formula  theory  remark  result
film of LiBr(110) on BiO2(100)  r2SCAN+rVV10  -  ideal work of separation 0.196 J/m2; shortest film–substrate distance 3.26 angstrom; interfacial dipole -0.0275 eV
film of Mg2NF(001) on LiF(100)  r2SCAN+rVV10  -  ideal work of separation 1.06 J/m2; shortest film–substrate distance 2.02 angstrom; interfacial dipole 0.0742 eV
film of monoclinic Ga2O3(100) on CuAlTe2(001)  r2SCAN+rVV10  -  ideal work of separation 0.185 J/m2; shortest film–substrate distance 3.21 angstrom; interfacial dipole 0.318 eV
film of MgCl2(0001) on SrGd2O4(100)  r2SCAN+rVV10  -  ideal work of separation 0.257 J/m2; shortest film–substrate distance 3.24 angstrom; interfacial dipole -0.0404 eV
Ir(001) on ZrSiO4(100) (zircon structure)  r2SCAN+rVV10  this method failed a lab check: a work of adhesion's change between two substrates  ideal work of separation 1.27 J/m2; interfacial work of adhesion (bounded above by 2γ of the metal) 1.27 J/m2; equilibrium wetting angle θeq 130 degrees
film of CaZrO3(010) on Sr2TiO4(001)  r2SCAN+rVV10  -  ideal work of separation 2.59 J/m2; shortest film–substrate distance 2.17 angstrom; interfacial dipole 2.46 eV
film of hexagonal CdSe(0001)A on Bi2GeTe4(0001)  r2SCAN+rVV10  -  ideal work of separation 0.349 J/m2; shortest film–substrate distance 3.20 angstrom; interfacial dipole 0.442 eV
film of B(11-20) on TiNiSn(110)  r2SCAN+rVV10  -  ideal work of separation 2.82 J/m2; shortest film–substrate distance 2.03 angstrom; interfacial dipole 0.122 eV
film of ThGe(100) on cubic TaN(100)  r2SCAN+rVV10  -  ideal work of separation 2.12 J/m2; shortest film–substrate distance 2.46 angstrom; contact potential Vc 0.801 eV
Fm-3m SrCl2(110) on R-3m SrCN2(01-12)  r2SCAN+rVV10  -  ideal work of separation 0.635 J/m2; shortest film–substrate distance 2.54 angstrom; interfacial dipole 0.300 eV
film of Xe(110) on AgAlTe2(110)  r2SCAN+rVV10  -  ideal work of separation 0.177 J/m2; shortest film–substrate distance 3.86 angstrom; interfacial dipole -0.202 eV
film of hexagonal GaN(11-20) on Si3Ge(112) [diamond structure (110)]  r2SCAN+rVV10  -  ideal work of separation 2.41 J/m2; shortest film–substrate distance 1.78 angstrom; interfacial dipole -0.494 eV
film of CdF2(110) on Y6WO12(01-12)  r2SCAN+rVV10  -  ideal work of separation 1.89 J/m2; shortest film–substrate distance 2.18 angstrom; interfacial dipole -0.0125 eV
film of CuAlS2(101) on AgGaS2(110)  r2SCAN+rVV10  -  ideal work of separation 0.484 J/m2; shortest film–substrate distance 2.19 angstrom; interfacial dipole 0.0728 eV
film of Ar(111) on K2S3(110)  r2SCAN+rVV10  -  ideal work of separation 0.0861 J/m2; shortest film–substrate distance 3.61 angstrom; interfacial dipole -0.0539 eV
F-43m InAs(110) on Pnma LaYO3(100), fit 2  r2SCAN+rVV10  -  ideal work of separation 1.28 J/m2; shortest film–substrate distance 2.13 angstrom; interfacial dipole 0.915 eV